[DD-PBE0 on HSE06 geometries] wurtzite AlN (P63mc), Mg on Al's site next to interstitial H, charge -1, spin 1/2, about Cs symmetry, nucleus: Al with 4 N at 1.84 to 1.91 Å, 3.9 Å from the atom with the most spin, mean of 2 alike (remark: this charge is never the stable one; the isotropic part lacks core polarization): ²⁷Al isotropic hyperfine coupling constant = 42.3 MHz, ²⁷Al dipolar hyperfine coupling b (A∥ = a_iso + 2b) = 3.86 MHz
[DD-PBE0 on HSE06 geometries] alpha-alumina (R-3c), tantalum interstitial, charge +1, spin 1, about S6 symmetry, nucleus: Al with 6 O at 1.85 to 1.98 Å, 5.15 Å from the atom with the most spin, mean of 6 alike (remark: the isotropic part lacks core polarization): ²⁷Al isotropic hyperfine coupling constant = 0.58 MHz, ²⁷Al dipolar hyperfine coupling b (A∥ = a_iso + 2b) = 0.19 MHz